zinc-blende GaAs in F4̄3m, Pt atom occupying a Ga lattice site, net charge +1, S = 1 spin state, roughly Cs-symmetric | PBEsol on HSE06 geometries (remark: the ground state is unsure; sensitive to the k-mesh) | total arsenic spin population: 1.11 electrons | total gallium spin population: 0.39 electrons | total platinum spin population: 0.50 electrons
hexagonal GaN, complex formed by an As atom occupying a N lattice site and a Mn atom occupying a Ga lattice site, net charge 0, S = 2 spin state, roughly trigonal (C_3v) | DD-PBE0 on HSE06 geometries | total arsenic spin population: -0.17 electrons | total gallium spin population: 0.09 electrons | total manganese spin population: 3.88 electrons | total nitrogen spin population: 0.21 electrons
α-quartz SiO₂ in P3₂21, complex formed by an As atom occupying a Si lattice site and a Sn atom occupying a Si lattice site, q = 0, S = 1/2, approximately C1 symmetry | DD-PBE0 on HSE06 geometries (remark: this charge is never the stable one) | total arsenic spin population: 0.45 electrons | total oxygen spin population: 0.54 electrons | total silicon spin population: 0.02 electrons | total tin spin population: 0.00 electrons
4H-SiC in P63mc, As on Si's site next to Be on Si's site, 4H polytype, charge 0, spin 1/2, on the hexagonal site of Si and the quasi-cubic site of Si, about C1 symmetry | DD-PBE0 on HSE06 geometries | total arsenic spin population: 0.00 electrons | total beryllium spin population: 0.06 electrons | total carbon spin population: 0.89 electrons | total silicon spin population: 0.05 electrons